Simulation summary

one Pt atom adsorbed on the Mo(110) slab with an applied equibiaxial tensile strain of 1.5% by transition-state theory on PBEsol with r2SCAN+rVV10's prefactor (remark: not checked against measurements) -> surface-diffusion hop rate per path, lowest-barrier direction, 25 °C 150 s⁻¹, surface-diffusion hop rate per path, lowest-barrier direction, 100 °C 14000 s⁻¹, surface-diffusion hop rate per path, lowest-barrier direction, 250 °C 2.5e+06 s⁻¹, surface-diffusion hop rate per path, lowest-barrier direction, 400 °C 4.4e+07 s⁻¹
a single Al adatom on bare CoSi2(111), ending in a Si-Co-Si trilayer by transition-state theory on rev-vdW-DF2 with r2SCAN+rVV10's prefactor (remark: the same calculation in r2SCAN+rVV10 missed its lab check on barriers) -> surface-diffusion hop rate per path, lowest-barrier direction, 25 °C 0.23 s⁻¹, surface-diffusion hop rate per path, lowest-barrier direction, 100 °C 130 s⁻¹, surface-diffusion hop rate per path, lowest-barrier direction, 250 °C 170000 s⁻¹, surface-diffusion hop rate per path, lowest-barrier direction, 400 °C 9.4e+06 s⁻¹
isolated Os adatom on the bare AlN(10-10) surface by transition-state theory on r2SCAN+rVV10 (remark: this method missed its lab check on barriers; assumes that the spin changes freely along the path; functionals disagree on its spin; the prefactor is assumed, and may be tenfold off) -> surface-diffusion hop rate per path, lowest-barrier direction, 25 °C 3e+08 s⁻¹, surface-diffusion hop rate per path, lowest-barrier direction, 100 °C 2.2e+09 s⁻¹, surface-diffusion hop rate per path, lowest-barrier direction, 250 °C 2.2e+10 s⁻¹, surface-diffusion hop rate per path, lowest-barrier direction, 400 °C 8.1e+10 s⁻¹
single Cu adatom on monolayer h-BN under 1.5% of biaxial tension by transition-state theory on r2SCAN+rVV10 (remark: this method missed its lab check on barriers; only a scale, as the barrier is under 3 kT) -> surface-diffusion hop rate per path, lowest-barrier direction, 400 °C 1.4e+11 s⁻¹
Mg/Pd(111) (single adatom) by transition-state theory on RPBE with PBEsol's prefactor (remark: the same calculation in r2SCAN+rVV10 missed its lab check on barriers; the slab's magnetism may be an artefact; only a scale, as the barrier is under 3 kT) -> surface-diffusion hop rate per path, lowest-barrier direction, 25 °C 1.5e+11 s⁻¹, surface-diffusion hop rate per path, lowest-barrier direction, 100 °C 2.8e+11 s⁻¹, surface-diffusion hop rate per path, lowest-barrier direction, 250 °C 5.5e+11 s⁻¹, surface-diffusion hop rate per path, lowest-barrier direction, 400 °C 8e+11 s⁻¹
adsorbed S monomer on ML 1T-PtSe2 by transition-state theory on PBEsol (remark: the same calculation in r2SCAN+rVV10 missed its lab check on barriers; the prefactor is assumed, and may be tenfold off) -> surface-diffusion hop rate per path, lowest-barrier direction, 25 °C 14 s⁻¹, surface-diffusion hop rate per path, lowest-barrier direction, 100 °C 3800 s⁻¹, surface-diffusion hop rate per path, lowest-barrier direction, 250 °C 2.5e+06 s⁻¹, surface-diffusion hop rate per path, lowest-barrier direction, 400 °C 9.7e+07 s⁻¹
a single Co adatom on Rh(111) with a quarter monolayer of Cl by transition-state theory on r2SCAN+rVV10 (remark: not checked against measurements; the search for paths was incomplete; the slab's magnetism may be an artefact; the added element's arrangement is assumed; the prefactor is assumed, and may be tenfold off) -> surface-diffusion hop rate per path, lowest-barrier direction, 25 °C 1e+07 s⁻¹, surface-diffusion hop rate per path, lowest-barrier direction, 100 °C 1.9e+08 s⁻¹, surface-diffusion hop rate per path, lowest-barrier direction, 250 °C 5.5e+09 s⁻¹, surface-diffusion hop rate per path, lowest-barrier direction, 400 °C 3.9e+10 s⁻¹
Ta/Zn(0001) (single adatom) by transition-state theory on PBEsol with r2SCAN+rVV10's prefactor (remark: the same calculation in r2SCAN+rVV10 missed its lab check on barriers) -> surface-diffusion hop rate per path, lowest-barrier direction, 25 °C 1.5e-06 s⁻¹, surface-diffusion hop rate per path, lowest-barrier direction, 100 °C 0.0076 s⁻¹, surface-diffusion hop rate per path, lowest-barrier direction, 250 °C 130 s⁻¹, surface-diffusion hop rate per path, lowest-barrier direction, 400 °C 29000 s⁻¹